DFT results

YWAs3 (space group P21/m) by LDA (remark: doubtful: it includes the strain energy of another functional's geometry) -> formation energy -0.09 eV/atom
Ta$_{2}$Mo$_{2}$S$_{7}$Se (space group Cm, no. 8) by r2SCAN+D3(BJ) -> formation energy -1.11 eV/atom
Ga$_{2}$Al$_{2}$SbP$_{3}$ (space group Pm, no. 6) by SevenNet-0 (machine-learned potential) -> formation energy -0.41 eV/atom
BaCaPb (space group P4/nmm, no. 129) by r2SCAN -> formation energy -0.78 eV/atom
ZrCoSi$_{3}$ (space group Cmmm, no. 65) by HSE06 (remark: doubtful: it includes the strain energy of another functional's geometry) -> formation energy -0.61 eV/atom
ordered Sn$_{0.5}$Ge$_{0.5}$ (space group C2/m, no. 12) by SG4 (remark: doubtful: it includes the strain energy of another functional's geometry) -> formation energy 0.03 eV/atom
Ag$_{2}$CdHg$_{3}$Al$_{2}$S$_{8}$ (space group C2, no. 5) by r2SCAN -> formation energy -0.57 eV/atom
Ga$_{7}$AlP$_{4}$As$_{4}$ (space group P3m1, no. 156) by PBEsol -> formation energy -0.36 eV/atom
RbAlSe$_{2}$ (space group Ama2, no. 40) by r2SCAN -> formation energy -1.33 eV/atom
Mg5S4Se (space group I4/mmm) by r2SCAN -> formation energy -1.64 eV/atom
SrAg$_{2}$Al$_{2}$ (space group P4/nmm, no. 129) by HSE06 (remark: doubtful: it includes the strain energy of another functional's geometry) -> formation energy -0.23 eV/atom
Ca$_{2}$Fe$_{2}$Ge$_{2}$N (space group C2/m, no. 12) by WC (remark: doubtful: it includes the strain energy of another functional's geometry) -> formation energy -0.71 eV/atom
MgAuCu2 (space group I4/mmm, #139) by r2SCAN+SOC (remark: doubtful: it includes the strain energy of another functional's geometry) -> formation energy -0.22 eV/atom
La$_{3}$Pt$_{2}$Si$_{4}$ (space group C2/m, no. 12) by PET-OMat-S (machine-learned potential) -> formation energy -1.04 eV/atom
HfTaS2Se2 (space group Cm) by r2SCAN+rVV10 (remark: doubtful: it includes the strain energy of another functional's geometry) -> formation energy -1.36 eV/atom
Ba$_{4}$SnTe$_{3}$S$_{12}$ (space group Pm, no. 6) by r2SCAN (remark: doubtful: it includes the strain energy of another functional's geometry) -> formation energy -1.08 eV/atom